Computed values

MS1 gives rhombohedral lithium gallium telluride (space group R-3m, No. 166) a density of states within about 0.2 eV of the Fermi energy of 0.348 states/eV per atom and a Fermi velocity averaged over the Fermi surface of 4.698 10⁵ m/s. DFT-r2SCAN predicts that HfNbZnC (space group P-3m1) has a calculated density of 9.399 g/cm3, a nearest-neighbor distance averaged over all atoms of 2.384 Å, a lattice constant a of 3.204 Å, a cell parameter along the c axis of 13.86 Å and an average distance from the Zn site to its 12 nearest neighbors of 3.054 Å. DFT-HSE06 predicts that orthorhombic MgCd4S2Se3 (space group Imm2, No. 44) has a calculated direct band gap of 1.970 eV. DFT-r2SCAN gives trigonal MgZn7O8 (space group P3m1, No. 156) ((0001) biaxial strain, ε = -1.5%) a static k value of 8.2. MACE-MPA-0 (machine-learned potential) gives orthorhombic MnCoRuSn (space group Pmmm, No. 47) a cell volume per atom of 14.5 Å³/atom. DFT-r2SCAN gives NaIrTe2 (space group P-3m1) a hole effective mass mh* harmonically averaged over directions of 0.570 mₑ. DFT-HSE06 gives BaPbC4N4S4 (space group C2) a calculated direct band gap of 3.967 eV. PET-OMAD-S (machine-learned potential) predicts that monoclinic Sn3PbGe2Si2 (space group C2, No. 5) has a polycrystalline transverse sound velocity of 2.027 km s⁻¹ and a Debye temperature from elastic constants of 221.9 K. DFT-r2SCAN gives tetragonal RhAu (space group P4/mmm, No. 123) a calculated density of 15.79 g/cm3, a nearest-neighbor distance averaged over all atoms of 2.799 Å, an average distance from Au to its 12 nearest neighbors of 2.815 Å and an average distance from Rh to its 12 nearest neighbors of 2.815 Å. LDA (VWN) gives hexagonal Ti3In3Al2 (space group P-62m, No. 189) a density of states within about 0.2 eV of the Fermi energy of 0.875 states/eV per atom. optB88-vdW predicts that cubic La2CuSi (space group Fm-3m, No. 225) has a cell volume per atom of 25.0 Å³/atom. DFT (LDA) gives CoIn2Cu (space group P4/mmm) (remark: not the ground state) a density of states within about 0.2 eV of the Fermi energy of 0.552 states/eV per atom, a Fermi velocity averaged over the Fermi surface of 4.573 10⁵ m/s, a spin polarization ratio near the Fermi energy of -26.03 % and a largest on-site spin moment of 0.582 μB. rev-vdW-DF2 predicts that Ba2AgAuO4 (space group C2/m) (+3.38% shear strain between [100] and [001]) has a lowest zone-center optical phonon frequency (negative if imaginary) of 42.09 cm^-1. DFT (LDA) gives rhombohedral Ti4W (space group R-3m, No. 166) a cell volume per atom of 15.8 Å³/atom. AM05 predicts that AuSn2Sb (space group R-3m) (+3% biaxial strain in the (0001) plane) (remark: without LO-TO splitting) has a top zone-centre optical mode of 119 cm^-1. PBEsol+SOC predicts that full-Heusler MnCo2Sn (+3.38% [110]/[001] shear strain) has a density of states within about 0.2 eV of the Fermi energy of 0.334 states/eV per atom, a largest on-site spin moment of 3.164 μB and a max. abs. orbital moment on a single atom of 0.034 μB. Experiment gives unstrained MnCo2Sn (L2_1, Fm-3m) an ordered moment of 3.6 μB (for Mn). rVV10 predicts that hexagonal Hf3ZrV2N6 (space group P-6m2, No. 187) (lattice parameters set to Hf3ZrNb2N6 values) has a density of states within about 0.4 eV of the Fermi energy of 0.588 states/eV per atom. rVV10 predicts that monoclinic Bi4S4I3Cl (space group Cm, No. 8) has a cell volume per atom of 32.5 Å³/atom. SCAN gives rhombohedral Ba6MoWO12 (space group R-3, No. 148) (remark: doubtful: it includes the strain energy of another functional's geometry) a formation energy from the elements of -2.87 eV/atom. r²SCAN+D3(BJ) gives orthorhombic cesium nitrate (space group Pmmn, No. 59) (remark: without LO-TO splitting) a top zone-centre optical mode of 1412 cm^-1. DFT-r2SCAN gives triclinic SrCaCl2Br2 (space group P-1, No. 2) a Γ-point frequency of the computational cell's topmost phonon branch of 221.2 cm^-1 and a mixing energy relative to SrClBr and CaClBr in the P21/m structure of 3.990 meV/atom. DFT (LDA) gives trigonal MoRuIrO6 (space group P3m1, No. 156) ((0001) biaxial strain, ε = -1%) a density of states within about 0.2 eV of the Fermi energy of 0.368 states/eV per atom, a spin polarization ratio near the Fermi energy of -21.15 % and a largest on-site spin moment of 1.469 μB. PET-OMAD-S (machine-learned potential) gives triclinic InB4PSbAs3 (space group P1, No. 1) a modulus of rigidity (Hill average) of 76.69 GPa, a Hill-averaged Young's modulus of 186.3 GPa, a Γ-point frequency of the computational cell's topmost phonon branch of 660.7 cm^-1, a mixing energy relative to InB4PSb4 and InB4PAs4 in the I-4 structure of 17.03 meV/atom, a Poisson's ratio νH in the Hill approximation of 0.215 and a Vickers hardness predicted by an empirical model of 11.58 GPa. DFT-HSE06 predicts that trigonal MgCdSnS3 (space group P3m1, No. 156) ((11-20) biaxial strain, ε = -0.5%) has a calculated direct band gap of 1.733 eV, an energy relative to the unstrained structure of 0.406 meV/atom and an avg. in-plane stress (+ = tension) of -0.626 GPa. MACE-MPA-0 (machine-learned potential) gives hexagonal AlTiSiN (space group P6_3mc, No. 186) (remark: doubtful: it relaxed to a cell whose proportions differ from the given one's by over 8%) a formation energy from the elements of -0.51 eV/atom. DFT (LDA) gives tetragonal AgGa3As2Se2 (space group P-4m2, No. 115) a single-crystal elastic constant C44 of 33.58 GPa, a Poisson's ratio νH in the Hill approximation of 0.324, a longitudinal sound velocity vl (polycrystalline) of 4.404 km s⁻¹, a polycrystalline transverse sound velocity of 2.247 km s⁻¹ and a Debye temperature from elastic constants of 263.4 K. DFT-PBEsol predicts that monoclinic Ca5MgSSe5 (space group Cm, No. 8) has a calculated energy band gap of 2.03 eV. r²SCAN0 predicts that trigonal TiSnPtSe6 (space group P312, No. 149) (P = 1.5 GPa) has a calculated energy band gap of 1.54 eV. HISS gives tetragonal MoZn2Al (space group P4/mmm, No. 123) (remark: without LO-TO splitting) a top zone-centre optical mode of 340 cm^-1. DFT-PBEsol gives cubic MgHfPtPd (space group F-43m, No. 216) (remark: without LO-TO splitting) a top zone-centre optical mode of 272 cm^-1. DFT-PBEsol predicts that In3Al2GaSb6 (space group P31m) (-0.75% biaxial strain in the (0001) plane) (remark: without LO-TO splitting) has a top zone-centre optical mode of 300 cm^-1. MACE-MPA-0 (machine-learned potential) gives antiperovskite tetramanganese nitride a lowest zone-center optical phonon frequency (negative if imaginary) of 118.2 cm^-1.